Au2Te4Tl2U [C2/m, no. 12]; r2SCAN+rVV10; calculated VBM–CBM gap: 0.26 eV
ordered SrAu3Sn0.5Si0.5 [Pmmn, no. 59]; r²SCAN; calculated VBM–CBM gap: 0.00 eV
Tl3VSb3Se8 [R-3m]; r2SCAN+rVV10; calculated VBM–CBM gap: 0.00 eV
H6RaSi [R-3m, no. 166]; HSE06; calculated VBM–CBM gap: 2.76 eV
ordered Cs0.5K0.5PbAs [P3m1, no. 156]; HSE06; calculated VBM–CBM gap: 0.70 eV
LaPRh2Sn [P4/nmm, no. 129]; HSE06; calculated VBM–CBM gap: 0.00 eV
Al2AsS4 [P4/nnc, no. 126]; HSE06; calculated VBM–CBM gap: 3.00 eV
Na4Pm3SmS8 [R-3m]; HSE06 (remark: 4f levels left out); calculated VBM–CBM gap: 3.09 eV